First-principles data

PET-MAD-S 1.6 (machine-learned potential) gives Zr$_{6}$CN$_{3}$ in R3, no. 146 (under biaxial strain of -3% in the (0001) plane) an energy relative to the unstrained cell of 30.92 meV/atom and a mean in-plane stress, positive in tension of -11.73 GPa.
LDA predicts that Ruddlesden-Popper distrontium titanate (uniaxial strain ∥ [100]: -1%) has an energy relative to the unstrained cell of 1.143 meV/atom and a uniaxial stress, positive in tension of -2.706 GPa.
PBEsol gives α-aluminium orthophosphate (under biaxial strain of -1.6% in the (0001) plane) an energy relative to the unstrained cell of 1.924 meV/atom and a mean in-plane stress, positive in tension of -1.066 GPa.
PBEsol predicts that LaTaO4 in I-4m2 (-0.5% uniaxial strain along [110]) has an energy relative to the unstrained cell of 0.138 meV/atom and a uniaxial stress, positive in tension of -0.485 GPa.
rigid-ion Morse (force field) predicts that MgZn$_{3}$O$_{4}$ in P3m1, no. 156 (under biaxial strain of -3.6% in the (0001) plane) has an energy relative to the unstrained cell of 19.03 meV/atom and a mean in-plane stress, positive in tension of -7.615 GPa.
GFN1-xTB (tight binding) gives SiGe in R3m (+1% biaxial strain in the (11-20) plane) an energy relative to the unstrained cell of 2.130 meV/atom and a mean in-plane stress, positive in tension of 1.464 GPa.
MACE-MPA-0 (machine-learned potential) gives RhCo in R-3m (+3.6% biaxial strain in the (11-20) plane, other dimensions held) an energy relative to the unstrained cell of 49.08 meV/atom and a mean in-plane stress, positive in tension of 15.43 GPa.
PBE predicts that V$_{2}$MnCoAs$_{2}$ in R3m, no. 160 (under biaxial strain of -4.5% in the (11$\bar{2}$0) plane) has an energy relative to the unstrained cell of 64.55 meV/atom and a mean in-plane stress, positive in tension of -17.77 GPa.
GFN1-xTB (tight binding) predicts that CoNi$_{4}$Si$_{10}$ in I4/mmm, no. 139 (uniaxial strain ∥ [100]: -3%) has an energy relative to the unstrained cell of 1.346 meV/atom and a uniaxial stress, positive in tension of 1.191 GPa.
PET-MAD-S 1.6 (machine-learned potential) predicts that a freestanding sheet of W$_{2}$MoS$_{3}$Se$_{3}$ (biaxially strained in plane by +3%) has an energy relative to the unstrained cell of 26.67 meV/atom and a mean in-plane stress, positive in tension of 4.364 N/m.
r2SCAN predicts that NbWCN in Pmma, no. 51 (under biaxial strain of -3% in the (001) plane) (remark: doubtful) has an energy relative to the unstrained cell of 46.43 meV/atom.
LDA predicts that ZrHf$_{2}$TiS$_{8}$ in C222, no. 21 (uniaxial strain ∥ [001]: +3%) has an energy relative to the unstrained cell of 5.455 meV/atom and a uniaxial stress, positive in tension of 2.866 GPa.
PBEsol gives Sr$_{2}$TiSnO$_{6}$ in I4/m, no. 87 (+1.6% [001] uniaxial strain, lateral dimensions fixed) an energy relative to the unstrained cell of 2.762 meV/atom and a uniaxial stress, positive in tension of 4.704 GPa.
PET-MAD-S 1.6 (machine-learned potential) predicts that SnGe$_{7}$ in R3, no. 146 (+3.6% biaxial strain in (0001), no Poisson relaxation) has an energy relative to the unstrained cell of 22.41 meV/atom and a mean in-plane stress, positive in tension of 4.115 GPa.
PBE gives HfMoN$_{2}$ in P$\bar{3}$m1, no. 164 (under biaxial strain of +0.8% in the (10$\bar{1}$0) plane) an energy relative to the unstrained cell of 2.811 meV/atom and a mean in-plane stress, positive in tension of 4.957 GPa.
PBEsol gives Mg$_{2}$Zn$_{2}$SeTe$_{3}$ in Pm, no. 6 (under biaxial strain of +3% in the (001) plane) an energy relative to the unstrained cell of 11.72 meV/atom and a mean in-plane stress, positive in tension of 2.123 GPa.
MACE-MPA-0 (machine-learned potential) gives CuAu-ordered AlInAs$_{2}$ (+2.4% biaxial strain in (001), no Poisson relaxation) an energy relative to the unstrained cell of 12.19 meV/atom and a mean in-plane stress, positive in tension of 2.930 GPa.
SevenNet-0 (machine-learned potential) gives CdNi$_{2}$O$_{4}$ in Fd$\bar{3}$m, no. 227 (under biaxial strain of +0.75% in the (110) plane) an energy relative to the unstrained cell of -1.995 meV/atom and a mean in-plane stress, positive in tension of 0.631 GPa.
MACE-MPA-0 (machine-learned potential) gives FePtNi$_{6}$ in P4/mmm, no. 123 (+3% [100] uniaxial strain, lateral dimensions fixed) an energy relative to the unstrained cell of 9.049 meV/atom and a uniaxial stress, positive in tension of 8.094 GPa.
MACE-MPA-0 (machine-learned potential) gives 4H-carborundum in P6$_{3}$mc, no. 186 (under biaxial strain of +3% in the (0001) plane) an energy relative to the unstrained cell of 32.76 meV/atom and a mean in-plane stress, positive in tension of 15.64 GPa.
PBEsol gives HfZrN$_{2}$ in P4mm, no. 99 (under biaxial strain of -1% in the (001) plane) (remark: doubtful) an energy relative to the unstrained cell of 5.226 meV/atom.
PET-MAD-S 1.6 (machine-learned potential) gives NbTi$_{3}$O$_{8}$ in C2/m, no. 12 (under biaxial strain of -2.4% in the (100) plane) an energy relative to the unstrained cell of 10.30 meV/atom and a mean in-plane stress, positive in tension of -6.553 GPa.
PBEsol gives Al$_{5}$In$_{3}$P$_{2}$As$_{2}$Sb$_{4}$ in Cm, no. 8 (+1.6% biaxial strain in (010), no Poisson relaxation) an energy relative to the unstrained cell of 5.874 meV/atom and a mean in-plane stress, positive in tension of 2.124 GPa.
MACE-MPA-0 (machine-learned potential) gives Na$_{4}$Ag$_{4}$Se$_{2}$TeS in I4mm, no. 107 (+1.6% [100] uniaxial strain, lateral dimensions fixed) an energy relative to the unstrained cell of 0.780 meV/atom and a uniaxial stress, positive in tension of 0.659 GPa.